With HSE06 (relaxed in HSE06), we obtain for F on O's site in amorphous InGaZnO4 of low density (4.75 g/cm³) (at an O site originally bonded to Ga at 1.83 Å, Ga at 1.85 Å, Zn at 1.90 Å) (remark: a learned potential made the glass; not checked against measurements; one site in one model) a charge-state transition level (-/+) under the CBM of -0.34 eV. Calculations on N on O's site in amorphous In-Zn oxide (In:Zn = 1:3) (at an O site originally bonded to Zn at 1.95 Å, Zn at 1.99 Å, Zn at 2.04 Å, In at 2.08 Å) with HSE06 (remark: a learned potential made the glass; not checked against measurements, and a related check on crystals missed; the RPA puts such levels lower in energy; one site in one model; may include the glass's own relaxation) yield a charge-state transition level (-/+) under the CBM of 0.51 eV. With HSE06, we obtain for a vacancy of B in free-standing monolayer h-BN (remark: the conduction band edge is a weakly bound state; such values missed their lab check) a charge-state transition level (-/0) under the CBM of 3.42 eV and a charge-state transition level (2-/-) under the CBM of -0.42 eV. Calculations on hydrogen interstitial (H_i) in amorphous In-Zn oxide with In:Zn = 5:1 (model 5 (174 atoms/cell)) with r2SCAN (remark: a learned potential made the glass; not checked against measurements; the RPA puts such levels lower in energy; the trap may ionise in a larger cell) yield a (+1/-1) charge transition level below the conduction band minimum, between the most stable site of each charge state of -0.93 eV. Calculations on O-vacancy defect in a-In-Ga-Zn-O of metal composition In:Ga:Zn = 1:1:2 (atomic) (average of all samples) with HISS (remark: a learned potential made the glass; not checked against measurements) yield a (+2/0) charge transition level below the conduction band minimum, between the most stable site of each charge state of 0.23 eV. With HSE06 (relaxed in HSE06), we obtain for O_i in a-In₂O₃ (at a site where it rests at charge 0 as a peroxide ion, with O bonded to In at 2.20 Å, In at 2.49 Å, In at 2.58 Å, In at 2.65 Å, and O bonded to In at 2.21 Å, In at 2.27 Å, In at 2.31 Å) (remark: a learned potential made the glass; not checked against measurements, and a related check on crystals missed; the RPA puts such levels lower in energy; one site in one model) a charge-state transition level (2-/0) under the CBM of 0.09 eV. Calculations on an intact O₂ molecule in the interstitial space of amorphous In–Ga–Zn oxide (In/Ga/Zn = 2/3/1) (mean across sites adjacent to voids) with HISS (remark: a learned potential made the glass; not checked against measurements, and a related check on crystals missed) yield a charge-state transition level (2-/0) under the CBM of 1.12 eV, a charge-state transition level (-/0) under the CBM of 1.12 eV and a charge-state transition level (2-/-) under the CBM of 1.11 eV. Calculations on N on O's site in amorphous In-Ga oxide (In:Ga = 1:5) (at an O site originally bonded to Ga at 1.85 Å, Ga at 1.90 Å, Ga at 1.91 Å) with HSE06 (remark: a learned potential made the glass; not checked against measurements, and a related check on crystals missed; a single hole may be bound too weakly; one site in one model) yield a charge-state transition level (0/+) under the CBM of 1.35 eV, a charge-state transition level (-/0) under the CBM of 1.89 eV, a charge-state transition level (0/+) referenced to the VBM of 1.91 eV and a charge-state transition level (-/0) referenced to the VBM of 1.37 eV. With HSE06 (relaxed in HSE06), we obtain for substitutional N at the O site in a-InGaZnO with In:Ga:Zn = 1:4:1 (O site originally coordinated by two Ga at 1.82 and 1.83 Å and one Zn at 2.02 Å) (remark: a learned potential made the glass; not checked against measurements, and a related check on crystals missed; one site in one model) a charge-state transition level (-/0) under the CBM of 0.56 eV and a charge-state transition level (-/0) referenced to the VBM of 2.48 eV. Calculations on substitutional N at the O site in a-InGaZnO with In:Ga:Zn = 4:1:1 (site: O, original bonds: O–In 2.04 Å, O–In 2.09 Å, O–In 2.12 Å) with DD-PBE0 (remark: a learned potential made the glass; not checked against measurements, and a related check on crystals missed; a single hole may be bound too weakly; one site in one model) yield a charge-state transition level (0/+) under the CBM of 0.92 eV, a charge-state transition level (-/0) under the CBM of 0.40 eV, a charge-state transition level (0/+) referenced to the VBM of 2.11 eV and a charge-state transition level (-/0) referenced to the VBM of 2.63 eV. Calculations on N on O's site in amorphous In-Ga-Zn oxide (In:Ga:Zn = 1:2:1) (at an O site originally bonded to Ga at 1.88 Å, Zn at 2.03 Å, Zn at 2.12 Å, In at 2.32 Å) with HSE06 (remark: a learned potential made the glass; not checked against measurements, and a related check on crystals missed; a single hole may be bound too weakly; one site in one model) yield a charge-state transition level (0/+) under the CBM of 1.17 eV, a charge-state transition level (-/0) under the CBM of 1.65 eV, a charge-state transition level (0/+) referenced to the VBM of 1.56 eV and a charge-state transition level (-/0) referenced to the VBM of 1.09 eV. With HSE06, we obtain for O interstitial in amorphous In-Ga-Zn-O (In:Ga:Zn = 3:1:1) (site geometry at q = 0: peroxide, O(1)–In 2.23, 2.26 Å, O(2)–In 2.08 Å, O(2)–Ga 2.14 Å) (remark: a learned potential made the glass; not checked against measurements, and a related check on crystals missed; the RPA puts such levels lower in energy; one site in one model) a charge-state transition level (2-/0) under the CBM of 0.22 eV. Calculations on N on O's site in amorphous In-Zn oxide (In:Zn = 1:2) (at an O site originally bonded to Zn at 1.96 Å, In at 2.22 Å, In at 2.23 Å, In at 2.26 Å) with r2SCAN (remark: a learned potential made the glass; not checked against measurements, and a related check on crystals missed; a single hole may be bound too weakly; one site in one model) yield a charge-state transition level (0/+) under the CBM of 0.85 eV, a charge-state transition level (-/0) under the CBM of 0.50 eV, a charge-state transition level (0/+) referenced to the VBM of 0.06 eV and a charge-state transition level (-/0) referenced to the VBM of 0.40 eV. With HSE06 (relaxed in HSE06), we obtain for O interstitial in amorphous In-Ga-Zn-O (In:Ga:Zn = 10:1:1) (peroxo site, q = 0 geometry: d(O–Zn) = 2.00 Å, d(O–In) = 2.14 Å, d(O′–In) = 2.17 and 2.41 Å) (remark: a learned potential made the glass; not checked against measurements, and a related check on crystals missed; one site in one model; a lower form of another sort isn't counted) a charge-state transition level (-/0) under the CBM of 0.28 eV, a charge-state transition level (2-/-) under the CBM of 0.97 eV, a charge-state transition level (-/0) referenced to the VBM of 1.83 eV and a charge-state transition level (2-/-) referenced to the VBM of 1.15 eV. With HISS, we obtain for one N atom replacing one O atom in amorphous In-Zn oxide (In:Zn atomic ratio 2:1) (at an O position whose bonds measured 2.07 and 2.10 Å to Zn and 2.17 and 2.32 Å to In before the defect was created) (remark: a learned potential made the glass; not checked against measurements, and a related check on crystals missed; a single hole may be bound too weakly; one site in one model) a charge-state transition level (0/+) under the CBM of 0.73 eV, a charge-state transition level (-/0) under the CBM of 0.66 eV, a charge-state transition level (0/+) referenced to the VBM of 2.05 eV and a charge-state transition level (-/0) referenced to the VBM of 2.13 eV. Calculations on one N atom replacing one O atom in amorphous In-Ga oxide (In:Ga atomic ratio 1:2) (O site originally coordinated by two Ga at 1.94 and 1.97 Å and one In at 2.19 Å) with DD-PBE0 (remark: a learned potential made the glass; not checked against measurements, and a related check on crystals missed; a single hole may be bound too weakly; one site in one model) yield a charge-state transition level (0/+) under the CBM of 1.66 eV, a charge-state transition level (-/0) under the CBM of 1.16 eV, a charge-state transition level (0/+) referenced to the VBM of 2.34 eV and a charge-state transition level (-/0) referenced to the VBM of 2.83 eV.